monoclinic (P21/c) ZrO2 with Nd on 6.25% of the cation sites and compensating vacancies on 1.56% of the O sites, stress-free, one quasi-random Zr30Nd2O63 cell by HSE06 on r2SCAN+rVV10 geometries (remark: not checked against measurements; 4f levels left out) -> theoretical bandgap (counting any defect levels) 5.0 eV
the reactant complex of the gas-phase reaction HfCpCl3 + Si(NH2)4 → Hf(NHSi(NH2)3)CpCl2 + HCl, singlet; second reactant: a molecular model of an amino group; surface modeled: silicon nitride by ωB97X-D3(BJ) -> hydrogen–chlorine distance for the bond that the reaction forms 2.70 Å, bond order (Mayer) of the H–Cl bond formed on going from reactants to products 0.00
amorphous form of InGaZnO4, Zn atom (bonded to 4 O; to 5 O without the defect; 2.44 Å from the defect) at an O vacancy holding one H (charge +1; as H on metal; the missing O was bonded to 3 In and 1 Zn; nearest metals In at 2.1 Å, In at 2.3 Å, In at 2.4 Å, Zn at 2.4 Å and Zn at 3.0 Å) by DFT-r2SCAN (remark: not checked against measurements; a learned potential made the glass; without the cell's charged background, about 0.2 eV higher per unit of positive charge; with the core hole its sign may differ) -> initial-state Zn 1s core-level binding energy shift relative to the Zn average in the defect-free film 0.50 eV, initial-state Zn 1s core-level binding energy shift relative to the same atom in the defect-free structure 0.48 eV
isolated N2 molecule on a freestanding monolayer of hexagonal BN with a four-atom nanopore (one nitrogen atom and its three neighbors missing) whose 6 rim atoms are replaced by oxygen, bound by physisorption by HSE06-D3(BJ) on r2SCAN+rVV10 geometries -> theoretical electronic bandgap at the Gamma point (periodic sheet, 68 atoms) 5.86 eV
gas-phase reaction AlMeCl2(C2H4) → AlMeCl2 + C2H4 by ωB97M-V//PBE0-D3(BJ) (remark: this method missed its lab check) -> BDE at 298 K 44.5 kJ/mol, ΔrG (298 K, 1 bar) 4 kJ/mol, ΔrG (500 K, 1 bar) -24 kJ/mol, ΔrG (700 K, 1 bar) -50 kJ/mol
a-Si3N4 slab terminated by NH2 (4.3 nm⁻²) and NH (4.3 nm⁻²), reaction [C5H7O2]* + Mo(NtBu)2(NMe2)2 → NMe2* + [C5H7O2]Mo(NtBu)2(NMe2) (Mo(NtBu)2(NMe2)2 = bis(tert-butylimido)bis(dimethylamido)molybdenum) at a full inhibitor layer of acetylacetone (enol) (bound by Hacac + NH2* → C5H7O2* + NH3; 3.4 per nm²), lateral cell area 1.16 nm², under 10 Pa of gas by transition-state theory on r2SCAN+rVV10 (remark: not checked against measurements; crowded by its periodic images; from a constrained structure, not a true saddle; its edge-sharing tetrahedra may be unusually reactive; one patch of a glass that a learned potential made; the final products' energy is unknown; the slab has a lower form; with estimated vibrations) -> log10(r_net / s⁻¹) per site at 150 °C, competing reactions neglected -62.0, log10(r_net / s⁻¹) per site at 250 °C, competing reactions neglected -51.2, log10(r_net / s⁻¹) per site at 350 °C, competing reactions neglected -43.8
rutile (titanium(IV) oxide), W(Ti) defect, chemical potentials referenced to the elemental phases by r2SCAN with HSE06 band edges (remark: not checked against measurements) -> defect formation energy with EF halfway between the VBM and CBM 1.51 eV, stable charge state q at midgap EF 2 e
amorphous phase of In-Ga-Zn-O with 5:1:3 cation stoichiometry, O atom (bonded to 3 In at 2.11 to 2.16 Å), defect-free, melt-quenched sample 1 by DFT-r2SCAN (remark: such values missed their lab check; a learned potential made the glass) -> ¹⁷O quadrupolar coupling constant C_Q 2.27 MHz, electric-field-gradient (EFG) asymmetry η 0.05